DFT results

formula, space group, case, theory, result
WC-type niobium mononitride, "P-6m2, #187", "neutral H interstitial, (0001)-oriented, in-plane biaxial strain of -0.8%, supercell size 36 atoms", DFT (PBE), density of states within about 0.4 eV of the Fermi level 0.092 states/eV per atom
cuprite-type silver(I) oxide, -, "(111) facet, slab thickness = 5.6 Å", LAK, electron affinity 4.70 eV
MnCoAs, "Pmm2, #25", "(100) facet, slab thickness = 8.8 Å", DFT-LDA, net magnetic moment 1.04 μB/atom
HfTa2C3, "Immm, #71", -, WC, density of states within about 0.4 eV of the Fermi level 0.280 states/eV per atom